When holes in HfS3 (space group Cmcm) is calculated with r2SCAN + spin-orbit coupling (remark: The undoped crystal's own electrons and holes change the coefficient by 10 μV/K or more up to 10¹⁸ per cm³ at 900 K, and the second set's often at heavier doping and lower temperature too. Those values hang on the gap, and on giving electrons and holes the same relaxation time. r2SCAN usually makes a gap too narrow. HSE06 gives these bands a gap of 1.79 eV), the Seebeck coefficient at 300 K (doping 1e+18 per cm³) is 526 μV/K, the Seebeck coefficient at 300 K (doping 1e+19 per cm³) is 330 μV/K, the Seebeck coefficient at 300 K (doping 1e+20 per cm³) is 159 μV/K and the Seebeck coefficient at 300 K (doping 1e+21 per cm³) is 79 μV/K. When mobile holes (h⁺) in antiperovskite Sr3PbO (space group #221) is calculated with r2SCAN + spin-orbit coupling (remark: The undoped crystal's own electrons and holes change the coefficient by 10 μV/K or more up to 10¹⁹ per cm³ at 300 K, up to 10¹⁹ at 600 K and up to 10²⁰ at 900 K, and the second set's often at heavier doping and lower temperature too. Those values hang on the gap, and on giving electrons and holes the same relaxation time. r2SCAN usually makes a gap too narrow. HSE06 gives these bands a gap of 0.02 eV), the Seebeck coefficient at 300 K (doping 1e+18 per cm³) is 67 μV/K, the Seebeck coefficient at 300 K (doping 1e+19 per cm³) is 140 μV/K and the Seebeck coefficient at 300 K (doping 1e+20 per cm³) is 42 μV/K. When electrons in the conduction band of magnesium tellurite molybdate (space group #18) is calculated with HSE06 + spin-orbit coupling, the Seebeck coefficient at 300 K (doping 1e+18 per cm³) is -649 μV/K, the Seebeck coefficient at 300 K (doping 1e+19 per cm³) is -452 μV/K, the Seebeck coefficient at 300 K (doping 1e+20 per cm³) is -257 μV/K and the Seebeck coefficient at 300 K (doping 1e+21 per cm³) is -90 μV/K. When electrons in the conduction band of CaB5O7F3 (space group #36) is calculated with HSE06 + spin-orbit coupling, the Seebeck coefficient at 300 K (doping 1e+18 per cm³) is -433 μV/K, the Seebeck coefficient at 300 K (doping 1e+19 per cm³) is -240 μV/K and the Seebeck coefficient at 300 K (doping 1e+20 per cm³) is -81 μV/K. When mobile holes (h⁺) in Rb4CaBr6 (space group #167) is calculated with HSE06 + spin-orbit coupling (remark: The holes are so heavy that they may hop rather than move in bands, which the calculation assumes), the Seebeck coefficient at 300 K (doping 1e+18 per cm³) is 610 μV/K, the Seebeck coefficient at 300 K (doping 1e+19 per cm³) is 413 μV/K, the Seebeck coefficient at 300 K (doping 1e+20 per cm³) is 224 μV/K and the Seebeck coefficient at 300 K (doping 1e+21 per cm³) is 77 μV/K. When mobile holes (h⁺) in bixbyite diindium trioxide is calculated with HSE06 + spin-orbit coupling (remark: The holes are so heavy that they may hop rather than move in bands, which the calculation assumes), the Seebeck coefficient at 300 K (doping 1e+18 per cm³) is 804 μV/K, the Seebeck coefficient at 300 K (doping 1e+19 per cm³) is 606 μV/K, the Seebeck coefficient at 300 K (doping 1e+20 per cm³) is 408 μV/K and the Seebeck coefficient at 300 K (doping 1e+21 per cm³) is 210 μV/K. We ran HSE06 + spin-orbit coupling on electrons in the conduction band of copper(I) tetrathiophosphate (space group #31) and found that its Seebeck coefficient at 300 K (doping 1e+18 per cm³) is -595 μV/K, its Seebeck coefficient at 300 K (doping 1e+19 per cm³) is -398 μV/K, its Seebeck coefficient at 300 K (doping 1e+20 per cm³) is -217 μV/K and its Seebeck coefficient at 300 K (doping 1e+21 per cm³) is -68 μV/K. We ran HSE06 + spin-orbit coupling on holes in Ag2HgSnS4 (space group I-42m) and found that its Seebeck coefficient at 300 K (doping 1e+18 per cm³) is 538 μV/K, its Seebeck coefficient at 300 K (doping 1e+19 per cm³) is 343 μV/K, its Seebeck coefficient at 300 K (doping 1e+20 per cm³) is 168 μV/K and its Seebeck coefficient at 300 K (doping 1e+21 per cm³) is 69 μV/K. We ran HSE06 + spin-orbit coupling on mobile holes (h⁺) in CsCu3O2 (space group #164) and found that its Seebeck coefficient at 300 K (doping 1e+18 per cm³) is 569 μV/K, its Seebeck coefficient at 300 K (doping 1e+19 per cm³) is 373 μV/K, its Seebeck coefficient at 300 K (doping 1e+20 per cm³) is 200 μV/K and its Seebeck coefficient at 300 K (doping 1e+21 per cm³) is 78 μV/K. We ran HSE06 + spin-orbit coupling on electrons in the conduction band of TiSnS3 (space group #62) and found that its Seebeck coefficient at 300 K (doping 1e+18 per cm³) is -614 μV/K, its Seebeck coefficient at 300 K (doping 1e+19 per cm³) is -416 μV/K, its Seebeck coefficient at 300 K (doping 1e+20 per cm³) is -222 μV/K and its Seebeck coefficient at 300 K (doping 1e+21 per cm³) is -59 μV/K. We ran HSE06 + spin-orbit coupling on mobile holes (h⁺) in zinc nitride fluoride (space group #33) and found that its Seebeck coefficient at 300 K (doping 1e+18 per cm³) is 722 μV/K, its Seebeck coefficient at 300 K (doping 1e+19 per cm³) is 523 μV/K, its Seebeck coefficient at 300 K (doping 1e+20 per cm³) is 325 μV/K and its Seebeck coefficient at 300 K (doping 1e+21 per cm³) is 134 μV/K. We ran r2SCAN + spin-orbit coupling on electrons in the conduction band of laitakarite (Bi4Se3) (space group #166) (remark: The undoped crystal's own electrons and holes change the coefficient by 10 μV/K or more up to 10²⁰ per cm³ at 300 K, up to 10²¹ at 600 K and up to 10²¹ at 900 K, and the second set's often at heavier doping and lower temperature too. Those values hang on the overlap, and on giving electrons and holes the same relaxation time. r2SCAN can close a real gap. HSE06 gives these bands no gap) and found that its Seebeck coefficient at 300 K (doping 1e+18 per cm³) is -49 μV/K, its Seebeck coefficient at 300 K (doping 1e+19 per cm³) is -49 μV/K, its Seebeck coefficient at 300 K (doping 1e+20 per cm³) is -47 μV/K and its Seebeck coefficient at 300 K (doping 1e+21 per cm³) is -27 μV/K.